formula, system, method, remark, result
Zn_Ta substitutional defect in amorphous Ta4N5, avg. over sites, PBEsol on r2SCAN geometries, not checked against measurements; a learned potential made the glass; only 1 site gave a value; sites were chosen for an easy hop of the host's atom, barrier to hop into a neighbouring Ta vacancy 0.34 eV; activation energy of the vacancy hop relative to Ta's own (barrier difference less binding) -0.38 eV
Pt_Ta substitutional defect in amorphous Ta50Si20N30, avg. over sites, PBEsol on r2SCAN geometries, not checked against measurements; a learned potential made the glass; sites were chosen for an easy hop of the host's atom, barrier to hop into a neighbouring Ta vacancy 0.76 eV
Cu on Ta's site in amorphous Ta50C25N25, mean over sites, r²SCAN, not checked against measurements; a learned potential made the glass; only 2 sites gave a value; sites were chosen for an easy hop of the host's atom, barrier to hop into a neighbouring Ta vacancy 0.35 eV
Rh_Ta substitutional defect in amorphous Ta50C25N25, avg. over sites, r²SCAN, not checked against measurements; a learned potential made the glass; some hops end in hardly any well; sites were chosen for an easy hop of the host's atom, barrier to hop into a neighbouring Ta vacancy 0.56 eV; activation energy of the vacancy hop relative to Ta's own (barrier difference less binding) -0.17 eV
Ti_Ta substitutional defect in amorphous Ta4N, avg. over sites, PBEsol on r2SCAN geometries, not checked against measurements; a learned potential made the glass; some hops end in hardly any well; sites were chosen for an easy hop of the host's atom, barrier to hop into a neighbouring Ta vacancy 0.63 eV; activation energy of the vacancy hop relative to Ta's own (barrier difference less binding) -0.20 eV
In_Ta substitutional defect in amorphous Ta50Si20N30, avg. over sites, RPBE on r2SCAN geometries, not checked against measurements; a learned potential made the glass; some hops end in hardly any well; sites were chosen for an easy hop of the host's atom, barrier to hop into a neighbouring Ta vacancy 0.60 eV; activation energy of the vacancy hop relative to Ta's own (barrier difference less binding) -1.57 eV
W_Ta substitutional defect in amorphous Ta50Si20N30, avg. over sites, RPBE on r2SCAN geometries, not checked against measurements; a learned potential made the glass; the electronic state varies in some hops; sites were chosen for an easy hop of the host's atom, barrier to hop into a neighbouring Ta vacancy 1.78 eV; activation energy of the vacancy hop relative to Ta's own (barrier difference less binding) 0.04 eV
Re_Ta substitutional defect in amorphous TaN, avg. over sites, r²SCAN, not checked against measurements; a learned potential made the glass; other atoms move most in some hops; the electronic state varies in some hops; sites were chosen for an easy hop of the host's atom, barrier to hop into a neighbouring Ta vacancy 1.18 eV
Ru_Ta substitutional defect in amorphous Ru50Ta50, avg. over sites, RPBE on r2SCAN geometries, not checked against measurements; a learned potential made the glass; only 2 sites gave a value; sites were chosen for an easy hop of the host's atom, barrier to hop into a neighbouring Ta vacancy 1.55 eV
Ag_Ta substitutional defect in amorphous Ta50N32O18, avg. over sites, PBEsol on r2SCAN geometries, not checked against measurements; a learned potential made the glass; only 2 sites gave a value; sites were chosen for an easy hop of the host's atom, barrier to hop into a neighbouring Ta vacancy 1.23 eV
Cu_Ta substitutional defect in amorphous Ru37Ta37N26, avg. over sites, RPBE on r2SCAN geometries, not checked against measurements; a learned potential made the glass; some hops don't start from their lowest state; only 2 sites gave a value; sites were chosen for an easy hop of the host's atom, barrier to hop into a neighbouring Ta vacancy 0.30 eV
Rh on Ta's site in amorphous Ta50N32O18, mean over sites, PBEsol on r2SCAN geometries, not checked against measurements; a learned potential made the glass; some hops end in hardly any well; sites were chosen for an easy hop of the host's atom, barrier to hop into a neighbouring Ta vacancy 2.03 eV
Cu_Ta substitutional defect in amorphous TaB2, avg. over sites, PBEsol on r2SCAN geometries, not checked against measurements; a learned potential made the glass; some hops end in hardly any well; sites were chosen for an easy hop of the host's atom, barrier to hop into a neighbouring Ta vacancy 0.31 eV
Au_Ta substitutional defect in amorphous Ta50Si20N30, avg. over sites, RPBE on r2SCAN geometries, not checked against measurements; a learned potential made the glass; only 1 site gave a value; sites were chosen for an easy hop of the host's atom, barrier to hop into a neighbouring Ta vacancy 0.93 eV; activation energy of the vacancy hop relative to Ta's own (barrier difference less binding) -1.38 eV
Cu_Ta substitutional defect in amorphous Ta50Si20N30, avg. over sites, PBEsol on r2SCAN geometries, not checked against measurements; a learned potential made the glass; some hops end in hardly any well; sites were chosen for an easy hop of the host's atom, barrier to hop into a neighbouring Ta vacancy 0.45 eV; activation energy of the vacancy hop relative to Ta's own (barrier difference less binding) -1.37 eV
Ru_Ta substitutional defect in amorphous Ta2N, avg. over sites, PBEsol on r2SCAN geometries, not checked against measurements; a learned potential made the glass; sites were chosen for an easy hop of the host's atom, barrier to hop into a neighbouring Ta vacancy 0.39 eV
Mg_Ta substitutional defect in amorphous Ta4N5, avg. over sites, PBEsol on r2SCAN geometries, not checked against measurements; a learned potential made the glass; only 2 sites gave a value; sites were chosen for an easy hop of the host's atom, barrier to hop into a neighbouring Ta vacancy 0.40 eV
Pd_Ta substitutional defect in amorphous Ta36Si14N50, avg. over sites, r²SCAN, not checked against measurements; a learned potential made the glass; the glass settled further at some sites; only 1 site gave a value; sites were chosen for an easy hop of the host's atom, barrier to hop into a neighbouring Ta vacancy 0.35 eV
Pd_Ta substitutional defect in amorphous TaN, avg. over sites, r²SCAN, not checked against measurements; a learned potential made the glass; some hops end in hardly any well; sites were chosen for an easy hop of the host's atom, barrier to hop into a neighbouring Ta vacancy 0.22 eV